Calculated properties

monoclinic Mo$_4$S$_{10}$Ta (#8), two-dimensional crystal, 1-layer-thick film by r²SCAN+D3(BJ) -> density of states within about 0.2 eV of the Fermi level 0.217 states/eV per atom
hexagonal In$_2$IrMg$_4$Pt (#187), (11$\bar{2}$0) surface, 11.5 Å slab by r²SCAN+SOC -> density of states within about 0.2 eV of the Fermi level 0.525 states/eV per atom
AsCSb$_2$Zr$_4$, film, in (11$\bar{2}$0) orientation,, approximately 7 Å thick by HSE06 -> density of states within about 0.2 eV of the Fermi level 0.508 states/eV per atom
tetragonal In$_4$SbTe$_3$ (#139), (100) surface, 9.2 Å slab by SOGGA (remark: doubtful) -> density of states within about 0.2 eV of the Fermi level 0.407 states/eV per atom
Fe2Ni7 (P-31m), (0001) surface, 6.0 Å film by optB88-vdW -> density of states within about 0.2 eV of the Fermi level 1.232 states/eV per atom, spin polarisation near the Fermi level -72.65 %, largest spin moment on one atom 2.634 μB
orthorhombic C$_2$Ge$_5$Si$_3$ (#44) by PBEsol -> density of states within about 0.2 eV of the Fermi level 0.114 states/eV per atom
BaPtBi3 (Pmn21), (010) surface, 13.1 Å film by vdW-DF3-opt2 -> density of states within about 0.2 eV of the Fermi level 0.483 states/eV per atom
trigonal AgIr$_2$Mg$_6$ (#164), (11$\bar{2}$0) surface, 6.8 Å slab by HISS -> density of states within about 0.2 eV of the Fermi level 0.389 states/eV per atom
Pd3AuZn4 (P4/mmm), (110) surface, 6.1 Å film by vdW-DF2 -> density of states within about 0.2 eV of the Fermi level 0.321 states/eV per atom
tetragonal Al$_2$MgPt$_5$ (#139) by HSE06 -> density of states within about 0.2 eV of the Fermi level 0.233 states/eV per atom
rhombohedral MgPd$_4$Sn$_2$Y (#166), (10$\bar{1}$0) surface, 6.7 Å slab by HISS -> density of states within about 0.2 eV of the Fermi level 0.373 states/eV per atom
MnP-type iridium monosilicide, (110) surface, 9.8 Å slab by r2SCAN -> density of states within about 0.2 eV of the Fermi level 0.347 states/eV per atom
trigonal C$_3$CrMoW (#156), (11$\bar{2}$0) surface, 7.1 Å slab by r2SCAN -> density of states within about 0.2 eV of the Fermi level 0.453 states/eV per atom
CaCrO$_3$, film, in (001) orientation,, approximately 8 Å thick by PBEsol (remark: not the ground state) -> density of states within about 0.2 eV of the Fermi level 0.580 states/eV per atom, spin polarisation near the Fermi level 99.95 %, largest spin moment on one atom 2.008 μB
Y4Ag2InGa (R-3m), (11-20) surface, 7.7 Å film by r²SCAN+D3(BJ)-ATM -> density of states within about 0.2 eV of the Fermi level 0.678 states/eV per atom
rhombohedral InMg$_2$N (#166), (11$\bar{2}$0) surface, 9.6 Å slab by r²SCAN+D3(BJ)-ATM -> density of states within about 0.2 eV of the Fermi level 0.257 states/eV per atom
orthorhombic Ni$_3$V$_2$ (#63), (001) surface, 8.2 Å slab by r2SCAN -> density of states within about 0.2 eV of the Fermi level 0.944 states/eV per atom, spin polarisation near the Fermi level 28.34 %, largest spin moment on one atom 1.510 μB
monoclinic Se$_3$Te$_5$Zr$_4$ (#6), two-dimensional crystal, 2 layers thick by MS0 -> density of states within about 0.2 eV of the Fermi level 0.142 states/eV per atom
tetragonal AgCa$_3$In$_2$ (#123), (110) surface, 13.1 Å slab by vdW-DF-cx (remark: doubtful) -> density of states within about 0.2 eV of the Fermi level 0.583 states/eV per atom
monoclinic Au$_2$CuSn$_3$ (#12), (100) surface, 13.0 Å slab by r2SCAN -> density of states within about 0.2 eV of the Fermi level 0.361 states/eV per atom
BaPd2InGe (P4/nmm), (100) surface, 6.7 Å film by LDA -> density of states within about 0.2 eV of the Fermi level 0.560 states/eV per atom
hexagonal B$_6$CrV$_2$ (#191), (10$\bar{1}$0) surface, 17.8 Å slab by r2SCAN (remark: doubtful) -> density of states within about 0.2 eV of the Fermi level 0.369 states/eV per atom, spin polarisation near the Fermi level -2.01 %, largest spin moment on one atom 1.884 μB
rhombohedral Co$_3$Fe$_2$ (#166), (10$\bar{1}$1) surface, 8.5 Å slab by r2SCAN (remark: not the ground state) -> density of states within about 0.2 eV of the Fermi level 0.723 states/eV per atom, spin polarisation near the Fermi level -65.27 %, largest spin moment on one atom 3.010 μB
MnCo4 (I4/m) by HSE06 -> density of states within about 0.2 eV of the Fermi level 0.319 states/eV per atom, spin polarisation near the Fermi level -33.46 %, largest spin moment on one atom 3.864 μB
tetragonal CHfN$_2$Nb$_2$ (#107), (100) surface, 9.4 Å slab by PBEsol -> density of states within about 0.2 eV of the Fermi level 0.362 states/eV per atom
MnFe (P-6m2), (11-20) surface, 8.5 Å film by N12 (remark: doubtful) -> density of states within about 0.2 eV of the Fermi level 1.219 states/eV per atom, spin polarisation near the Fermi level 1.97 %, largest spin moment on one atom 2.801 μB
trigonal Cu$_2$Ga$_2$MgSc (#164), (11$\bar{2}$0) surface, 10.6 Å slab by LDA -> density of states within about 0.2 eV of the Fermi level 0.495 states/eV per atom
tetragonal Rh$_2$Sn$_2$Sr (#129), (100) surface, 4.5 Å slab by PBEsol -> density of states within about 0.2 eV of the Fermi level 0.514 states/eV per atom
monoclinic CoGeSc$_2$Si (#12), (001) surface, 8.3 Å slab by r²SCAN+rVV10 -> density of states within about 0.2 eV of the Fermi level 0.516 states/eV per atom
CoPtCu2 (P4mm), (110) surface, 7.5 Å film by PBEsol -> density of states within about 0.2 eV of the Fermi level 0.963 states/eV per atom, spin polarisation near the Fermi level -59.09 %, largest spin moment on one atom 1.914 μB
rhombohedral Pd$_3$Sc$_2$Sn$_2$ (#160), (11$\bar{2}$0) surface, 6.8 Å slab by r²SCAN+SOC -> density of states within about 0.2 eV of the Fermi level 0.548 states/eV per atom
tetragonal Fe$_2$Ni$_2$PdPt (#123), (101) surface, 10.2 Å slab by PBEsol -> density of states within about 0.2 eV of the Fermi level 1.042 states/eV per atom, spin polarisation near the Fermi level -61.44 %, largest spin moment on one atom 3.021 μB